{"formula": "ferroelectric orthorhombic HfO2", "case": "C-Ti pair (CO–TiHf), charge -1, spin 1/2, on the O site with 3 Hf at a mean 2.10 Å, about C1 symmetry, nucleus: O with 3 Hf at 2.04 to 2.14 Å, 2.73 Å from the atom with the most spin", "xc": "hybrid DFT (HSE06)", "remark": "this charge is never the stable one; the electron may be partly the host's own", "¹⁷O A_iso [MHz]": -17.3, "uniaxial hyperfine constant b of the oxygen-17 nucleus (A∥ = a + 2b) [MHz]": -6.02, "¹⁷O quadrupole coupling constant [MHz]": 1.77, "η_EFG": 0.48, "Voronoi spin population of the atom [electrons]": 0.040, "integrated s spin density inside the atomic PAW sphere [electrons]": 0.002}